Simulation summary

| compound | space group | system | theory | remark | result |
|---|---|---|---|---|---|
| Al | Fm-3m | native aluminum interstitial (Al_i), Al-Al dumbbell on Al's site, oriented about ⟨100⟩ | r²SCAN | - | relaxation volume (108-site supercell) 34.3 Å³; vibrational formation entropy 10.4 k_B |
| fluorite-type CoSi2 | Fm-3m | cobalt-on-silicon antisite (Co_Si) | PBEsol | not checked against measurements | relaxation volume -0.9 Å³; change in the total moment from the defect 1.3 μB; slope of the formation energy with tensile biaxial strain in the (001) plane 8 meV/%; slope of the formation energy with tensile strain under uniaxial stress along [100] 3 meV/% |
| zinc blende GaP | F-43m | interstitial boron atom (B_i), in the lowest form on its migration path | PBEsol | not checked against measurements | relaxation volume (charge +1, Fermi level at the valence band top) 15.8 Å³; relaxation volume (charge +1, Fermi level at the conduction band bottom) 12.4 Å³ |
| diamond cubic Si | Fd-3m | C on Si's site next to a vacancy of Si, in its lowest form at each charge | r²SCAN | the spin is unsure | relaxation volume (charge 0) -28.7 Å³; slope of the formation energy with tensile biaxial strain in the (001) plane (charge 0, minimum over orientations) 174 meV/%; slope of the formation energy with tensile biaxial strain in the (001) plane (charge 0, maximum over orientations) 312 meV/%; slope of the formation energy with tensile strain under uniaxial stress along [110] (charge 0, minimum over orientations) 27 meV/%; slope of the formation energy with tensile strain under uniaxial stress along [110] (charge 0, maximum over orientations) 265 meV/% |
| zinc-blende SiGe | F-43m | Ag on Si's site, an ordered alloy, in its lowest form at each charge | r²SCAN | the spin is unsure; not checked against measurements | relaxation volume (charge 0) 7.0 Å³; slope of the formation energy with tensile biaxial strain in the (001) plane (charge 0) -48 meV/%; slope of the formation energy with tensile strain under uniaxial stress along [110] (charge 0) -23 meV/% |
| ZrAl | Cmcm | Zr vacancy | r²SCAN | - | relaxation volume (96-site supercell) -5.0 Å³ |
| sapphire (Al2O3) | - | oxygen-site nitrogen neighboring a missing oxygen atom (N_O–V_O), in its lowest form at each charge | DD-r2SCAN | not checked against measurements | relaxation volume (charge +1, Fermi level at the valence band top) 4.7 Å³; relaxation volume (charge +1, Fermi level at the conduction band bottom) 12.8 Å³; slope of the formation energy with tensile biaxial strain in the (001) plane (charge +1, Fermi level at the valence band top) -28 meV/%; slope of the formation energy with tensile strain under uniaxial stress along [100] (charge +1, Fermi level at the valence band top, minimum over orientations) -50 meV/%; slope of the formation energy with tensile strain under uniaxial stress along [100] (charge +1, Fermi level at the valence band top, maximum over orientations) 16 meV/% |
| NiSi2 | Fm-3m | P on Si's site | r²SCAN | the real crystal may never be dilute in its defects | relaxation volume (192-site supercell) 2.0 Å³; distance from the defect atom to the nearest Ni atom 2.34 Å; Bader charge of the P defect atom -0.35 e |
| 4H-SiC | - | silicon-site sulfur (S_Si), in its lowest form at each charge | HSE06 | the same atoms are lower as another defect; not checked against measurements | relaxation volume (charge +1, Fermi level at the valence band top) 1.5 Å³; relaxation volume (charge +1, Fermi level at the conduction band bottom) 1.9 Å³; slope of the formation energy with tensile biaxial strain in the (001) plane (charge +1, Fermi level at the valence band top) -123 meV/%; slope of the formation energy with tensile strain under uniaxial stress along [100] (charge +1, Fermi level at the valence band top, minimum over orientations) -81 meV/%; slope of the formation energy with tensile strain under uniaxial stress along [100] (charge +1, Fermi level at the valence band top, maximum over orientations) 17 meV/% |
| α-quartz SiO2 | P3_221 | interstitial gold atom (Au_i), in its lowest form at each charge | HSE06 | a doubtful state; not checked against measurements | relaxation volume (charge -1, Fermi level at the valence band top) 50.5 Å³; relaxation volume (charge -1, Fermi level at the conduction band bottom) 33.6 Å³; slope of the formation energy with tensile biaxial strain in the (001) plane (charge -1, Fermi level at the valence band top) -258 meV/%; slope of the formation energy with tensile strain under uniaxial stress along [100] (charge -1, Fermi level at the valence band top, minimum over orientations) -131 meV/%; slope of the formation energy with tensile strain under uniaxial stress along [100] (charge -1, Fermi level at the valence band top, maximum over orientations) -117 meV/% |
| wurtzite GaN | - | interstitial iridium atom (Ir_i), in its lowest form at each charge | DD-r2SCAN | not checked against measurements | relaxation volume (charge +3, Fermi level at the valence band top) 16.1 Å³; relaxation volume (charge +3, Fermi level at the conduction band bottom) 34.2 Å³; slope of the formation energy with tensile biaxial strain in the (001) plane (charge +3, Fermi level at the valence band top) -487 meV/%; slope of the formation energy with tensile strain under uniaxial stress along [100] (charge +3, Fermi level at the valence band top) -164 meV/% |
| TiSi2 | Fddd | P trapped at a vacancy of Ti, P next to 7 Si and 4 Ti, one Si atom moved from its own site to a site of Ti | r²SCAN | rough, from a coarse k-mesh | relaxation volume 1.0 Å³ |
| Al3 V1 | I4/mmm | vanadium-on-aluminum antisite, site of multiplicity 4 and symmetry -4m2, D022 structure | r²SCAN | - | relaxation volume (108-site supercell) 1.4 Å³; magnetic moment of the antisite V atom 1.34 μB |
| rhombohedral LaAlO3 | - | interstitial copper atom (Cu_i), in the lowest form on its migration path | PBEsol | rough, as the host's stress is far from linear; a rival form or path lies close; not checked against measurements | relaxation volume (charge +1, Fermi level at the valence band top) 15.1 Å³; relaxation volume (charge +1, Fermi level at the conduction band bottom) 13.9 Å³ |
| anatase TiO2 | I4_1/amd | titanium-site manganese (Mn_Ti), in its lowest form at each charge | HSE06 | not checked against measurements | relaxation volume (charge -2, Fermi level at the valence band top) 7.7 Å³; relaxation volume (charge -2, Fermi level at the conduction band bottom) 8.1 Å³ |
| Co1 Si1 | P2_13 | O at a vacancy trap on the Si sublattice, O next to 1 Si and 3 Co | r²SCAN | rough, from a coarse k-mesh | relaxation volume 3.0 Å³ |